Computed values

Q: What does r2SCAN give for B₂PAs (P4̄m2)?
A: The volume is 12.6 Å³/atom.

Task: estimate the B3LYP result for CaCdAsCl (R-3m) (on the lattice of CaZnAsCl).
Answer: theoretical energy band gap 2.51 eV

Task: estimate the r2SCAN result for AgPt₂ (P3̄m1).
Answer: basal-plane ρλ 5.412 10⁻¹⁶ Ω m² and out-of-plane (c-axis) ρλ product 10.21 10⁻¹⁶ Ω m²

Task: estimate the HSE06 result for Bi₂Sc₃Se (Immm).
Answer: density of states within about 0.2 eV of the Fermi energy 0.329 states/eV per atom

Task: estimate the BEEF-vdW result for rhombohedral FeLaO₃ (R3̄c) (-1.2% biaxial strain parallel to (0001)).
Answer: magnetization M 0.66 μB/atom
Experimentally, unstrained FeLaO3 (orthorhombic perovskite, Pnma) has a saturation moment per atom of 0.0088 μB (single crystal, in a saturating field, weak ferromagnetic moment of canted antiferromagnet).

Task: estimate the PET-OMat-S (machine-learned potential) result for CuTaGe₂ (P4/nmm).
Answer: formation energy per atom -0.15 eV per atom

Task: estimate the AM05 result for CrLi8 (I4/mmm) (on the lattice of CrAu8).
Answer: density of states within about 0.2 eV of the Fermi energy 0.419 states/eV per atom, degree of spin polarisation around E_F -11.24 % and largest local magnetic moment (spin contribution) 3.967 μ_B

Task: estimate the OFR2 result for Hg2Zn4Se3Te3 (P3m1).
Answer: volume 27.2 Å³/atom